DFT results

1. periclase (magnesium oxide), S-for-O substitution, charge +1, spin 1/2, about D2h symmetry, nucleus: S with 6 Mg at 2.31 to 2.33 Å, part of the defect and with the most spin: r2SCAN on HSE06 geometries ³³S nuclear quadrupole coupling constant -29.2 MHz, Voronoi atomic spin population ρ 0.392 electrons
2. carbon [No. 227], O-S pair (O_C–S_C), charge +1, spin 1/2, about Cs symmetry, nucleus: S with 3 C at 1.68 to 1.72 Å, part of the defect, 2.71 Å from the atom with the most spin: PBEsol on HSE06 geometries ³³S nuclear quadrupole coupling constant 40.7 MHz, Voronoi atomic spin population ρ 0.027 electrons
3. monoclinic hafnium oxide, S-Cu pair (S_O–Cu_i), charge +2, spin 1/2, on the O site with 3 Hf at a mean 2.08 Å, about C1 symmetry, nucleus: S with 1 Cu at 2.25 Å and 3 Hf at 2.40 to 2.49 Å, part of the defect, 2.25 Å from the atom with the most spin: r2SCAN on HSE06 geometries ³³S nuclear quadrupole coupling constant -18.1 MHz, Voronoi atomic spin population ρ 0.156 electrons
4. alpha-quartz SiO2 [P3221], C on O's site next to S on O's site, charge +1, spin 1/2, about C1 symmetry, nucleus: S with 1 C at 1.76 Å and 2 Si at 2.18 to 2.27 Å, part of the defect, 1.76 Å from the atom with the most spin: DD-PBE0 on HSE06 geometries (remark: the sign means little, as η is near 1) ³³S nuclear quadrupole coupling constant 24.7 MHz